1. aqueous [Ir(NH3)2(H2O)4]⁴⁺, octahedral, doublet: B3LYP-D4/C-PCM with no outer waters shortest bond length from Ir to ammonia 2.046 Å, longest bond length from Ir to ammonia 2.059 Å, shortest Ir–OH2 bond length 1.968 Å, maximum Ir–O distance to coordinated water 2.090 Å